First-principles data

Formula & Space group & System & Method & Result \\
\hline
BrCs$_3$F$_2$ & P-3m1 & -3% biaxial strain in the (10-10) plane & GGA-PBEsol & ε(0) 8.6 \\
Be2Cd2S3Te & R3m & - & PET-OMat-S (machine-learned potential) & lowest optical-branch frequency at the BZ center (negative for an imaginary mode) 35.36 cm^-1 \\